First-principles data

1. CdHgZnTe3 (space group Pmm2): PBEsol calculated direct band gap 0.216 eV